{"formula": "orthorhombic (Pca2_1) Hf0.5Zr0.5O2(001) ferroelectric capacitor with Ti-terminated TiN(111) electrodes at zero bias", "case": "8 cation planes thick, ordered alloy, rock-salt TiN strained to fit the film, abrupt single-domain model, polarization counted from cubic fluorite, with 1/2 O removed and 1/2 F added for each outermost cation at its top interface, polarized toward the top interface", "xc": "TASK on r²SCAN+rVV10 geometries", "remark": "the same calculation in HSE06 missed its lab check", "electron barrier (interface that the polarization points away from) [eV]": 1.15, "electron barrier (interface that the polarization points toward) [eV]": 0.95, "hole barrier (interface that the polarization points away from) [eV]": 4.20, "hole barrier (interface that the polarization points toward) [eV]": 4.40}
{"formula": "shorted thin-film capacitor of wurtzite-structured Al0.67Sc0.33N(0001) with Ti-terminated TiN(111) as top and bottom electrodes", "case": "8 cation planes thick, ordered alloy with zigzag chains of the rarer cation, rock-salt TiN strained to fit the film, single domain, with Mg in place of all the outermost cations at its top interface, polarized toward the top interface", "xc": "HSE06 band edges on the r²SCAN+rVV10 line-up", "remark": "this method missed its lab check; the electrode is strained by up to 5.6%; an interface reacted", "electron barrier (interface that the polarization points away from) [eV]": 0.87, "electron barrier (interface that the polarization points toward) [eV]": 1.58, "hole barrier (interface that the polarization points away from) [eV]": 3.29, "hole barrier (interface that the polarization points toward) [eV]": 2.58}
{"formula": "Ir(111)/w-Ga0.67Sc0.33N(0001)/Ir(111) capacitor in short circuit", "case": "thickness 8 cation planes, cation-ordered alloy (zigzag chains of the less abundant cation), fcc-Ir strained in plane to the ferroelectric, atomically sharp interfaces, monodomain", "xc": "PBEsol with a finer k-mesh on r²SCAN+rVV10 geometries", "remark": "the same calculation in HSE06 missed its lab check", "electron barrier (interface that the polarization points away from) [eV]": 1.48, "electron barrier (interface that the polarization points toward) [eV]": 1.98, "hole barrier (interface that the polarization points away from) [eV]": 1.58, "hole barrier (interface that the polarization points toward) [eV]": 1.08}
{"formula": "a shorted capacitor of tetragonal (P4mm) PbZr0.5Ti0.5O3 (001) between Ir-ended IrAl(001) electrodes", "case": "16 cation planes thick, ending in (Zr,Ti)O2 below and PbO above, ordered alloy, CsCl-type IrAl strained to fit the film, abrupt single-domain model, polarized away from the top interface", "xc": "TASK on r²SCAN+rVV10 geometries", "remark": "the same calculation in HSE06 missed its lab check; the electrode is strained by up to 5.7%; carriers spilled into the film in r2SCAN+rVV10, so barriers and fields reflect a pinned band edge, not the interface", "electron barrier (interface that the polarization points away from) [eV]": 1.53, "electron barrier (interface that the polarization points toward) [eV]": -0.14, "hole barrier (interface that the polarization points away from) [eV]": 1.89, "hole barrier (interface that the polarization points toward) [eV]": 3.56}
{"formula": "Mo(110)/w-Al0.67Sc0.33N(0001)/Mo(110) capacitor in short circuit", "case": "8 cation planes thick, ordered alloy with zigzag chains of the rarer cation, bcc Mo strained to fit the film, abrupt single-domain model, with Nb in place of the metal of the electrode's first plane at its top interface, polarized away from the top interface", "xc": "LDA on r²SCAN+rVV10 geometries", "remark": "the same calculation in HSE06 missed its lab check", "electron barrier (interface that the polarization points away from) [eV]": 0.47, "electron barrier (interface that the polarization points toward) [eV]": 1.15, "hole barrier (interface that the polarization points away from) [eV]": 2.35, "hole barrier (interface that the polarization points toward) [eV]": 1.68}
{"formula": "ferroelectric orthorhombic (Pca2_1) ZrO2(111) sandwiched between short-circuited V(111) electrodes", "case": "6 cation layers thick, bcc V strained to match the film, single domain with abrupt interfaces, polarization relative to cubic fluorite", "xc": "HSE06 band edges on the r²SCAN+rVV10 line-up", "remark": "this method missed its lab check; an electrode reconstructed", "electron barrier (interface that the polarization points away from) [eV]": 1.27, "electron barrier (interface that the polarization points toward) [eV]": 1.43, "hole barrier (interface that the polarization points away from) [eV]": 4.23, "hole barrier (interface that the polarization points toward) [eV]": 4.08}
{"formula": "a shorted capacitor of wurtzite Zn0.67Mg0.33O (0001) between Mo(110) electrodes", "case": "8 cation planes thick, ordered alloy with zigzag chains of the rarer cation, bcc Mo strained to fit the film, single domain", "xc": "LDA on r²SCAN+rVV10 geometries", "remark": "the same calculation in HSE06 missed its lab check; the electrode is strained by up to 5.3%; an interface reacted; carriers spilled into the film in r2SCAN+rVV10, so barriers and fields reflect a pinned band edge, not the interface", "electron barrier (interface that the polarization points away from) [eV]": -0.67, "electron barrier (interface that the polarization points toward) [eV]": -0.17, "hole barrier (interface that the polarization points away from) [eV]": 2.33, "hole barrier (interface that the polarization points toward) [eV]": 1.82}
{"formula": "ferroelectric orthorhombic (Pca2_1) Hf0.5Zr0.5O2(111) sandwiched between short-circuited Rh(111) electrodes", "case": "6 cation planes thick, ordered alloy, fcc Rh strained to fit the film, abrupt single-domain model, polarization counted from cubic fluorite, with 1 O added for each outermost cation at its top interface, polarized away from the top interface", "xc": "HSE06 band edges on the r²SCAN+rVV10 line-up", "remark": "this method missed its lab check", "electron barrier (interface that the polarization points away from) [eV]": 3.25, "electron barrier (interface that the polarization points toward) [eV]": 2.59, "hole barrier (interface that the polarization points away from) [eV]": 2.42, "hole barrier (interface that the polarization points toward) [eV]": 3.09}
{"formula": "(0001)-oriented wurtzite-type ZnO between Mo-terminated MoN(0001) electrodes at zero bias", "case": "8 cation planes thick, NiAs-type MoN strained to fit the film, single domain", "xc": "LDA on r²SCAN+rVV10 geometries", "remark": "the same calculation in HSE06 missed its lab check; an interface reacted; a band edge is near the Fermi level in r2SCAN+rVV10, so carriers may spill into the film", "electron barrier (interface that the polarization points away from) [eV]": -0.89, "electron barrier (interface that the polarization points toward) [eV]": -1.14, "hole barrier (interface that the polarization points away from) [eV]": 1.64, "hole barrier (interface that the polarization points toward) [eV]": 1.89}
{"formula": "shorted capacitor of wurtzite Al0.67Sc0.33N (0001) on Pt(111) and under Nb-ended NbN(111)", "case": "8 cation planes thick, ordered alloy with zigzag chains of the rarer cation, fcc Pt and rock-salt NbN strained to fit the film, abrupt single-domain model, polarized away from the top interface", "xc": "TASK on r²SCAN+rVV10 geometries", "remark": "the same calculation in HSE06 missed its lab check; the top electrode is strained by up to 5.0%", "electron barrier (interface that the polarization points away from) [eV]": 1.54, "electron barrier (interface that the polarization points toward) [eV]": 2.75, "hole barrier (interface that the polarization points away from) [eV]": 2.47, "hole barrier (interface that the polarization points toward) [eV]": 1.26}
{"formula": "tetragonal-phase (P4mm) PbTiO3 (001) capacitor with a SrO-ended SrRuO3(001) lower electrode and a SrO-ended SrMoO3(001) upper electrode, shorted", "case": "17 cation planes thick, ending in TiO2, cubic perovskite SrRuO3 and cubic perovskite SrMoO3 strained to fit the film, abrupt single-domain model, polarized away from the top interface, reached by spontaneous reversal from the opposite polarity", "xc": "RPBE on r²SCAN+rVV10 geometries", "remark": "the same calculation in HSE06 missed its lab check; carriers spilled into the film in r2SCAN+rVV10, so barriers and fields reflect a pinned band edge, not the interface", "electron barrier (interface that the polarization points away from) [eV]": 0.64, "electron barrier (interface that the polarization points toward) [eV]": -0.31, "hole barrier (interface that the polarization points away from) [eV]": 1.08, "hole barrier (interface that the polarization points toward) [eV]": 2.02}
{"formula": "wurtzite-structured Al0.67Sc0.33N(0001) thin film with ruthenium (0001) top and bottom electrodes shorted together", "case": "8 cation planes thick, ordered alloy with zigzag chains of the rarer cation, hcp Ru strained to fit the film, abrupt single-domain model, with 1/3 N added for each outermost cation at its top interface, polarized toward the top interface", "xc": "PBEsol on r²SCAN+rVV10 geometries", "remark": "the same calculation in HSE06 missed its lab check", "electron barrier (interface that the polarization points away from) [eV]": 1.11, "electron barrier (interface that the polarization points toward) [eV]": 1.60, "hole barrier (interface that the polarization points away from) [eV]": 1.73, "hole barrier (interface that the polarization points toward) [eV]": 1.24}
{"formula": "ferroelectric orthorhombic (Pca2_1) Hf0.5Zr0.5O2(111) sandwiched between short-circuited Pt(111) electrodes", "case": "6 cation planes thick, ordered alloy, fcc Pt strained to fit the film, abrupt single-domain model, polarization counted from cubic fluorite, with La in place of all the outermost cations and 1/2 O removed for each outermost cation at its top interface, polarized away from the top interface", "xc": "r²SCAN+rVV10", "remark": "the same calculation in HSE06 missed its lab check", "electron barrier (interface that the polarization points away from) [eV]": 3.35, "electron barrier (interface that the polarization points toward) [eV]": 2.34, "hole barrier (interface that the polarization points away from) [eV]": 1.14, "hole barrier (interface that the polarization points toward) [eV]": 2.15}
{"formula": "orthorhombic (Pca2_1) HfO2(001) ferroelectric capacitor with Ti-terminated TiN(111) electrodes at zero bias", "case": "10 cation monolayers, rocksalt TiN epitaxially strained to the ferroelectric, atomically sharp interfaces, monodomain, P referenced to the Fm-3m fluorite phase", "xc": "PBEsol on r²SCAN+rVV10 geometries", "remark": "the same calculation in HSE06 missed its lab check", "electron barrier (interface that the polarization points away from) [eV]": 0.99, "electron barrier (interface that the polarization points toward) [eV]": 1.08, "hole barrier (interface that the polarization points away from) [eV]": 3.39, "hole barrier (interface that the polarization points toward) [eV]": 3.30}